DFT results

Formula  Symmetry  System  Method  Remark  Result
ZnInGaO<sub>4</sub>  R3m  interstitial manganese atom  hybrid DFT (HSE06)  the guest may have taken a host atom's site; this charge state isn't settled  distance from the Mn atom to its nearest neighbour, O (charge +3) 1.84 Å
a-In<sub>2</sub>O<sub>3</sub>  -  In atom (bonded to 5 O; to 6 O without the defect; 3.43 Å from the defect) at an O vacancy holding two H (charge 0; as two H on metals; the missing O was bonded to 4 In; nearest metals In at 1.8 Å, In at 2.4 Å, In at 2.5 Å, In at 3.1 Å and In at 3.7 Å)  DFT (r2SCAN)  not checked against measurements; a learned potential made the glass; with the core hole its sign may differ  initial-state In 1s binding-energy shift (relative to its element's mean in the defect-free film) 0.08 eV; initial-state In 1s binding-energy shift (relative to the same atom without the defect) 0.01 eV
zinc- and silicon-codoped wurtzite AlN, with 12.5% and 12.5% of cation sites occupied, respectively  -  zero stress, one Al<sub>36</sub>Zn<sub>6</sub>Si<sub>6</sub>N<sub>48</sub> SQS supercell, best unconstrained minimum-energy path found for switching 48 f.u.  HSE06 on r²SCAN+rVV10 geometries  -  theoretical band gap (at the transition state) 3.81 eV
polar orthorhombic (Pca21) HfO<sub>2</sub> with Mg on 3.12% of the cation sites and compensating vacancies on 1.56% of the O sites  -  film constrained in plane to the (001) net of the polar phase, biaxially strained by +1%, own lowest-energy orientation, alloy modeled by one Hf<sub>31</sub>MgO<sub>63</sub> SQS  HSE06 on r²SCAN+rVV10 geometries  not checked against measurements  theoretical band gap (counting any defect levels) 5.39 eV
Si(110), with one H on each top Si atom  -  etch step (*Si)(*SiH)SiF2 + HCl(g) → (*SiH)SiClF2 + *SiH (HCl breaking the Si-Si back bond; once the site has reacted with 1 HF), 1.25 nm² cell  rev-vdW-DF2//r²SCAN+rVV10  not checked against measurements  adsorption energy before reaction (negative if bound) -0.23 eV; reaction energy (from the separated reactants to the product) -1.40 eV
dissociative electron attachment to gas-phase PdI<sub>2</sub> yielding I⁻ and PdI  -  -  PBE0-D3(BJ)//ωB97X-D3(BJ)  not checked against measurements  thermochemical threshold energy at 0 K -1.35 eV
aqueous species Ga(OH)(H<sub>2</sub>O)<sub>5</sub>²⁺  -  singlet with an octahedral ligand arrangement  ωB97M-V/SMD//B3LYP-D4 with no outer waters  -  Wiberg bond order from Ga to hydroxide 0.69; lowest Wiberg bond order from Ga to water 0.36; highest Wiberg bond order from Ga to water 0.37
H(ads) on Rh(111) predosed with I to 6.0 atoms per nm²  -  slab area 1.01 × 10⁻¹⁴ cm² per cell  rev-vdW-DF2  -  net Bader charge on the adsorbate -0.14 e; work function change on adsorption 0.01 eV; highest harmonic wavenumber of the adsorbate 1165 cm-1
gas-phase reaction [Pb(NMe2)2]2 → 2 Pb(NMe2)2  -  -  ωB97M-V//PBE0-D3(BJ)  not checked against measurements  dissociation enthalpy at 298 K 148.8 kJ/mol; Gibbs energy of reaction at 298 K and 1 bar 86 kJ/mol; Gibbs energy of reaction at 500 K and 1 bar 43 kJ/mol; Gibbs energy of reaction at 700 K and 1 bar 0.0 kJ/mol
gas-phase ligand exchange Hf(N(CH3)2)4 + BH3 → HfH(N(CH3)2)3 + BH2N(CH3)2  -  -  ωB97M-V//ωB97X-D3(BJ)  not checked against measurements  transition-state enthalpy at 298 K (relative to the separated reactants, singlet path, step 2 of 2) -108.4 kJ/mol
α-quartz SiO<sub>2</sub>  -  aluminum incorporated on the silicon sublattice next to boron incorporated on the silicon sublattice, charge -1, spin 1/2, about C1 symmetry, nucleus: O with 1 B at 1.44 Å and 1 Si at 1.60 Å, 2.3 Å from the atom with the most spin  PBEsol on HSE06 geometries  HSE06, which gave the structure, may spread the hole too far  isotropic ¹⁷O hyperfine coupling a -14.1 MHz; axial ¹⁷O hyperfine coupling b (A∥ = a + 2b) -22.0 MHz; quadrupole coupling eQVzz/h of ¹⁷O -4.97 MHz; net spin on the atom (in its Voronoi cell) 0.135 electrons
interstitial H inside the layer in free-standing monolayer InSe  -  -  rev-vdW-DF2  not checked against measurements  formation energy when neutral (from H2 gas) 1.51 eV
M-phase (P21/c) HfO<sub>2</sub> (-101) film with 8 layers of metal ions and vacuum on both sides  -  H<sub>2</sub>O coverage of 1 per 35 Å² on each side  LDA on r²SCAN+rVV10 geometries  not checked against measurements; sensitive to the arrangement of H  magnitude of the difference between its faces' vacuum levels 0.01 eV
amorphous In-Ga-Zn oxide (In:Ga:Zn = 1:4:1)  -  Ga atom (neighbours O at 1.86, 1.88, 2.14, 2.14 and 2.33 Å; nearest metal Ga at 2.68 Å; 3.41 Å from the defect) at an O vacancy holding one H (charge 0; as H on metal; the missing O was bonded to 2 Ga; nearest metals Ga at 1.8 Å, Ga at 2.5 Å, Zn at 2.7 Å, Ga at 2.8 Å and Zn at 3.0 Å)  DFT (r2SCAN)  not checked against measurements; a learned potential made the glass; this method's Ga and In couplings were 30 to 70% too small in two measured radicals; the isotropic part lacks core polarization; this form is never the stable one in HSE06  isotropic ⁶⁹Ga hyperfine coupling 594 MHz; principal ⁶⁹Ga hyperfine value (smallest in size) 568 MHz; principal ⁶⁹Ga hyperfine value (middle in size) 573 MHz; principal ⁶⁹Ga hyperfine value (largest in size) 640 MHz
bare Cu(111)  -  C atom (in C5MoO5; bonded to O and Mo; one of 3 alike) of the adsorbed product of the step Mo(CO)6 → Mo(CO)5* + CO*, coverage 1.14 per nm²  RPBE ΔSCF on r²SCAN+rVV10 geometries  its lab check passed, but had no case like this; the product may have lower forms  core-level C 1s binding energy (from the Fermi level, calibrated to one measured line) 285.87 eV
an N vacancy near the interface of SiO2 on Si3N4  -  6.2 Å into the amorphous Si3N4 from interface 2, at a site bonded to 3 Si  hybrid DFT (HSE06)  one site in one model; a nearby site is lower; a lower state of another sort isn't counted; includes a wider rearrangement of the stack; not converged with the cell's size; this method missed its lab check  effective correlation energy U (charge +2) -0.15 eV
CH<sub>3</sub>CH<sub>2</sub>O* on F-precovered Ir(111), 11.6 F nm⁻²  -  slab area 1.03 × 10⁻¹⁴ cm² per cell  optB88-vdW//rev-vdW-DF2  the same calculation in rev-vdW-DF2 missed its lab check on clean surfaces  formation energy (against CH4(g), H2O(g) and H2(g)) 0.55 eV; change in adsorption energy from the clean surface (positive if weaker) -0.86 eV
MoN  Pnma  vacancy-assisted nickel migration, on the Mo site, paired with a V_Mo, axes b < c < a  DFT (r2SCAN)  not checked against measurements; the perfect host can distort, which makes this less sure; activation energies built on it missed their lab check  migration barrier (along [010]) 2.33 eV; upper bound on the migration barrier (in all three dimensions) 2.67 eV; top of the highest hop in which the guest moves (above the lowest guest-vacancy pair) 0.86 eV
transition state in the aqueous cleavage of the Ta-N bond of TaO(OH)2-NHTaO(OH)2 (a cluster model of the oxidised surface of a nitride of Ta) by OH⁻  -  3 further explicit waters, etchant at 1 mol/L, hydrolysis; at this point: Ta-N breaks  B3LYP-D4/C-PCM  -  Ta-N distance (bond to the leaving group) 3.270 Å; magnitude of the imaginary frequency 56 cm-1
Ge  Fd-3m  1/2[1-10](110) slip  DFT (r2SCAN)  not checked against measurements  unstable stacking fault energy (relaxed only along the normal) 1707 mJ/m²; fraction of the slip at the energy's maximum (relaxed only along the normal) 0.5; greatest restoring stress (relaxed only along the normal) 14.54 GPa
elementary step MoOCl<sub>4</sub>* + * → MoCl<sub>4</sub>* + O* on Mo(111)  -  -  harmonic transition-state theory on optB88-vdW//rev-vdW-DF2  the same calculation in rev-vdW-DF2 missed its lab check on barriers; it probably has a faster way to split; only an estimate, as no saddle converged; a reactant or product has no intact minimum  log10 of the backward rate constant in s⁻¹ (300 °C, per site at unit coverages) 7.4
alpha-Ga2O3  R-3c  In on Ga's site, neutral, 1e20 defects/cm³, averaged over directions  r²SCAN + T-matrix and Boltzmann transport  this method missed its lab check  lattice thermal conductivity at 300 K (free paths limited by boundaries to 20 nm) 5.75 W/(m K); lattice thermal conductivity at 300 K (free paths limited by boundaries to 100 nm) 8.83 W/(m K); lattice thermal conductivity at 300 K (free paths limited by boundaries to 1000 nm) 13.0 W/(m K)
rocksalt MgO  -  carbon incorporated on the oxygen sublattice, charge -2, Oh symmetry, local vibrational mode: the only one, 3-fold degenerate  DFT (r2SCAN)  its lab check passed, but had no case like this  harmonic wavenumber 787 cm-1; harmonic wavenumber (¹³C in place of ¹²C at the defect's C) 763 cm-1
a-Si<sub>3</sub>N<sub>4</sub> with an areal density of 4.3 per nm² for NH<sub>2</sub> and 4.3 per nm² for NH  -  reaction C3H7Cl2Si* + H2 → C3H8Cl2Si + H* at a full inhibitor layer of trichloro(propyl)silane (bound by Si(nPr)Cl3 + H* → SiC3H7Cl2* + HCl; 2.6 per nm²), 1.16 nm² periodic slab, gas held at 10 Pa  transition-state theory on ωB97M-V//r²SCAN+rVV10  r2SCAN+rVV10 missed its lab check on layers' densities and losses; a higher saddle may lie on the way; its edge-sharing tetrahedra may be unusually reactive; one patch of a glass that a learned potential made; the loss may only thin the layer; the slab has a lower form  log10 of the net rate per site in s⁻¹, ignoring competing reactions (150 °C) -23.7; log10 of the net rate per site in s⁻¹, ignoring competing reactions (250 °C) -18.7; log10 of the net rate per site in s⁻¹, ignoring competing reactions (350 °C) -15.3; log10 of the net rate per site in s⁻¹, ignoring competing reactions (450 °C) -12.9